Calculated properties

Al2TaNbO8 [Cm]; r2SCAN+rVV10; atomic volume 11.8 Å^3/atom